L12 Al3Sc(111) / 4 atomic planes of Mo2N (fcc metal with ordered N in half of its octahedral holes)(001) / L12 Al3Sc(111) junction, listed from the bottom up, matched at 3:5:3 surface cells, strained by up to 2.6%, close-packed rows parallel, the two leads twinned by PBEsol (remark: the same calculation in r2SCAN missed its lab check; an idealized interface) → work of adhesion (between the Mo2N and the upper Al3Sc) 2.71 J/m²
amorphous phase of In-Ga-Zn-O with 3:2:1 cation stoichiometry, In atom (bonded to 6 O; to 5 O without the defect; 3.41 Å from the defect) at an O vacancy holding one H (charge -1; as H on metal; the missing O was bonded to 1 In and 2 Ga; nearest metals Ga at 1.8 Å, In at 2.4 Å, Ga at 2.8 Å, In at 3.4 Å and Ga at 3.5 Å) by HSE06 on r²SCAN geometries (remark: such values missed their lab check, which had only other elements; a learned potential made the glass; it may ionize in a larger cell; metals trap two of the electrons, and in HSE06 such forms are almost never as stable as charge +1) → quadrupole coupling C_Q of ¹¹⁵In -249 MHz
gaseous Hf(CF3)(NMe2)3, name: tris(dimethylamido)(trifluoromethyl)hafnium by binary-encounter-Bethe (BEB) theory on G0W0 levels//ωB97X-D3(BJ) (remark: not checked against measurements) → total electron-impact ionization cross section at 10 eV 0.593 Å², total electron-impact ionization cross section at 12 eV 1.81 Å², total electron-impact ionization cross section at 15 eV 4.52 Å², total electron-impact ionization cross section at 20 eV 11.6 Å², total electron-impact ionization cross section at 30 eV 22.6 Å², total electron-impact ionization cross section at 50 eV 32.2 Å²
aqueous [Ru(C3H2O4)(OH)(H2O)4]⁻, octahedral, singlet, ligand bound by 1 carboxyl O; ligand, in any protonation state: malonate by B3LYP-D4/C-PCM with 12 explicit outer waters → mean bond length from Ru to the ligand's carboxyl O 2.102 Å, mean bond length from Ru to hydroxide 2.129 Å, mean bond length from Ru to water 2.161 Å, number of hydrogen bonds donated to the outer waters 6, number of hydrogen bonds accepted from the outer waters 9
HfO$_{2}$(001) (monoclinic), hydroxylated, 7.6 bridging OH·nm⁻², ordered monolayer of the silanetriol C10H7F17O3Si (O-H* + R-Si(OH)3 → O-Si(OH)2R* + H2O, R = 1H,1H,2H,2H-perfluorodecyl), surface density 2.53 molecules per nm², 2 in each cell by optB88-vdW on rev-vdW-DF2 geometries (remark: not checked against measurements; the silanes aren't cross-linked) → reaction energy per molecule (from the uncoated surface and the gas, negative if favourable) -2.12 eV
otherwise hydrogen-covered silicon (110) face, band of the rock of CH3 bonded to Ga (the 2nd highest in wavenumber of 3 such; 2 modes per cell) at the reacting site after the step Ga(CH3)3(g) → Ga(CH3)2* + CH3* (at two bonded surface atoms (bare Si and bare Si)), lateral cell size 1.3 nm² by PBEsol (remark: not checked against measurements; the product may have lower forms) → infrared intensity (per cell, field normal to the surface) 2.7 km/mol
amorphous SiO2 with 4.1 OH per nm², band of the twist of CH2 bonded to C and Si (mixed with the rock of CH3 bonded to C; the lower in wavenumber of 2 such; one mode per cell) at the reacting site after the step O-H* + O-Si(nPr)Cl2* → (O)2Si(nPr)Cl* + HCl (earlier: Si(nPr)Cl3 binds at O-H and loses Cl as HCl), 1.5 nm² cell by r²SCAN+rVV10 (remark: such values missed their lab check in r2SCAN+rVV10; one small patch, and a learned potential made the glass; the product may have lower forms) → harmonic wavenumber 1024 cm-1, harmonic wavenumber with D in place of H 731 cm-1
the aqueous cleavage of the Si-O bond of Si(OH)3-OSO2OH (a cluster model of SiO2 in sulfuric acid) by HO2⁻ (keeping its O-O bond), 3 further explicit waters, etchant at 1 mol/L, associative path by ωB97M-V/SMD//B3LYP-D4 (remark: this method missed its lab check) → gas-phase electronic part of the Gibbs energy barrier at 25 °C 93.5 kJ/mol, continuum solvation part of the Gibbs energy barrier at 25 °C -50.1 kJ/mol, zero-point part of the Gibbs energy barrier at 25 °C -2.4 kJ/mol, thermal enthalpy part of the Gibbs energy barrier at 25 °C -4.0 kJ/mol, entropic (-TΔS) part of the Gibbs energy barrier at 25 °C 9.9 kJ/mol
Cl substituting for Al at the Σ3 (112)[1-10] symmetric tilt grain boundary in L12 Al3Sc, 1.22 solute atoms per nm² by LAK + Landauer transport (remark: the same calculation in r2SCAN missed its lab check on pure metals' clean boundaries; may not be converged) → specific resistance added to the clean boundary's 0.22 fΩ m², specific resistance 1.99 fΩ m², mean electron reflection probability 52.8 %, Landauer conductance per area 0.2650 ×10¹⁵ S/m²
Ga$_{3}$AlP$_{4}$ (P$\bar{4}$3m, no. 215), Ca$_{Al}$ defect, alloy with ordered site occupancies by HSE06 → distance from the Ca atom to its nearest neighbour, P (charge 0) 2.66 Å, displacement of the Ca atom from the lattice site (charge 0) 0.33 Å, distance from the Ca atom to its nearest neighbour, P (charge -1) 2.64 Å, displacement of the Ca atom from the lattice site (charge -1) 0.04 Å
amorphous HfF$_{4}$ (a-HfF$_{4}$), ligand transfer F* + B(CH3)3 → CH3* + BF(CH3)2, which hands CH3 to a top Hf atom (originally bonded to 6 F), lateral cell area of 1.39 nm² by rev-vdW-DF2//r²SCAN+rVV10 (remark: not checked against measurements; one site of one small amorphous model) → adsorption energy before reaction (negative if bound) -0.38 eV, reaction energy (from the separated reactants to the separated products) 0.76 eV, reaction energy (from the separated reactants to the adsorbed products, before desorption) 0.27 eV, desorption energy of the gaseous product 0.49 eV
Pbcn Hf$_{0.5}$Zr$_{0.5}$O$_{2}$ (010) slab in vacuum (6 cation layers), indices in the a, b, c = 4.9, 5.7, 5.2 Å setting, Hf/Zr alternating plane by plane, after adsorption of 2 H$_{2}$O per side per 26 Å² cell by PBEsol on r²SCAN+rVV10 geometries (remark: the same calculation in r2SCAN+rVV10 missed its lab check; the bare film is only metastable; it may have no barrier to the lower form; only metastable) → energy change from the bare film (per H2O taken up, negative if favorable) -1.216 eV
a bilayer of GaSe-type Ga2SSe (Se-Ga-Ga-S from the bottom) on HfS2 sliding from AbC AccA to AbC BaaB stacking, sites lettered from the bottom, anions in capitals, strained to a common lattice by r²SCAN+rVV10 (remark: not checked against measurements) → lattice constant 3.646 Å, biaxial strain of the HfS2 layer 0.52 %, biaxial strain of the GaSe-type Ga2SSe (Se-Ga-Ga-S from the bottom) layer -0.50 %, magnitude of the electrostatic potential step across a lone GaSe-type Ga2SSe layer on this lattice 0.215 V, change in the electrostatic potential step (vacuum above minus below) -54.7 mV, switchable 2D polarization (half the magnitude of the change in the vertical dipole per area) 0.242 pC/m
tantalum replacing one silicon atom 0.5 Å beneath the C54-phase TiSi$_{2}$(131) surface terminated by silicon and titanium, axes chosen so that a < b < c by BEEF-vdW on rescaled rev-vdW-DF2 geometries (remark: the same calculation in rev-vdW-DF2 missed its lab check on pure metals) → substitution energy (Ta taken from solid Ta, Si returned to solid Si) 0.56 eV, segregation energy (from the like site 4.6 Å deep, negative if this site is favored) -1.01 eV
germanium (Ge) (Fd$\bar{3}$m, no. 227), ordered alloy with Zn on 1 of 16 Ge sites, F$\bar{4}$3m Ge$_{15}$Zn cell, zero net charge, (111)[11$\bar{2}$] shear deformation with all other strains free to relax by PBEsol → true shear stress (at 1.4% shear strain) 0.39 GPa, true shear stress (at 3.5% shear strain) 0.93 GPa, true shear stress (at 7% shear strain) 1.78 GPa, true shear stress (at 10.5% shear strain) 2.62 GPa, true shear stress (at 14% shear strain) 3.28 GPa, true shear stress (at 17.5% shear strain) 3.84 GPa
rock-salt PbSe (Fm-3m), Pt on Pb's site, with the pure elements as reservoirs by HSE06 (remark: a lower state may be missing; a hybrid suits this metal reservoir poorly; not checked against measurements) → formation energy with Fermi level at valence band top (charge +2) 1.46 eV
diffusion of the N self-interstitial along the (0001) twin boundary in WC-type TaN by RPBE (remark: not checked against measurements) → segregation energy from the same defect in bulk TaN (negative if bound) 0.13 eV
polar orthorhombic (Pca21) ZrO2, (101) film at +1% biaxial strain, uniform polarization reversal through the tetragonal structure by r²SCAN+rVV10 (remark: this method missed its lab check; real films switch at far lower fields) → intrinsic coercive field from the path's steepest slope (forward) 10.2 MV/cm, intrinsic coercive field from the path's steepest slope (backward) 10.1 MV/cm
NH$_{2}$/NH-terminated β-Si$_{3}$N$_{4}$(0001) (6.0 NH$_{2}$ nm⁻², 6.0 NH nm⁻²), band of the Hf-N stretch of NH2 bonded to Hf (mixed with the motion of the slab's own bonds; the higher in wavenumber of 2 such; one mode per cell) at the reacting site before the step N-HfCl(NH2)2* + NH3 → N-Hf(NH2)3* + HCl (earlier: HfCl4 binds at N-H and loses Cl as HCl, then NH3 replaces the grafted group's Cl with NH2, releasing HCl (twice)), lateral cell size 1.5 nm² by r²SCAN+rVV10 (remark: not checked against measurements; less sure, as it couples to atoms that were held) → infrared intensity (per cell, field normal to the surface) 21 km/mol
antipolar orthorhombic (Pbca) ZrO2 with uncompensated vacancies on 3.12% of the O sites, clamped to the polar phase's (111) plane at -2% biaxial strain, in its own lowest orientation, Zr32O62 cell by LDA (remark: not checked against measurements) → shortest edge of the pseudocubic cell 4.960 Å, middle edge of the pseudocubic cell 4.969 Å, longest edge of the pseudocubic cell 5.171 Å
reaction HCOOH* → HCO* + OH* on Rh(111) precovered with 1.9 (MeCp) per nm², simulation cell of 1.57 nm² in the surface plane by harmonic transition-state theory on optB88-vdW//rev-vdW-DF2 (remark: the same calculation in rev-vdW-DF2 missed its lab check on clean surfaces' barriers; any barrier to entering the layer is left out) → log10 of the reaction probability per collision from the gas (300 °C, if the layer doesn't block it) -1.2
pristine iridium (111) substrate, Cl atom (bonded to Ge) of intact adsorbed GeCl4, adsorbed at a surface density of 0.98 × 10¹⁴ per cm² by r²SCAN+rVV10 (remark: partly dissociated, with a bond stretched by over 18%; at best metastable, as a reacted form is lower) → bond length Cl-Ge 2.15 Å, height above the adsorbate-free surface's top heavy atom 4.6 Å
α-Al$_{2}$O$_{3}$(0001) chlorinated to 5.1 terminal Cl and 5.1 bridging OH per nm², N atom (in C6H18N3Zr; bonded to 2 C and Zr, and to Al of the surface) of the adsorbed product of the step O-H* + Zr(NMe2)4 → O-Zr(NMe2)3* + HNMe2, adsorbed at a surface density of 0.73 × 10¹⁴ per cm² by r²SCAN on r²SCAN+rVV10 geometries (remark: the product may have lower forms) → Bader charge of N (ground state) -1.49 e, Bader charge of N (with the core hole, counting its charge) -1.31 e, adsorbate's gain of Bader electrons with the core hole (which overstates the charge transfer) 0.18
a-Ga-Zn-O (cation ratio Ga:Zn = 1:1), O atom (bonded to 1 Ga and 3 Zn; 2.52 Å from the defect) at an O vacancy holding one H (charge +1; as H on metal; the missing O was bonded to 2 Ga and 2 Zn; nearest metals Ga at 1.8 Å, Ga at 2.1 Å, Zn at 2.4 Å, Zn at 2.4 Å and Zn at 3.5 Å) by r²SCAN (remark: such values missed their lab check; a learned potential made the glass) → quadrupole coupling C_Q of ¹⁷O -3.56 MHz, field-gradient asymmetry η 0.71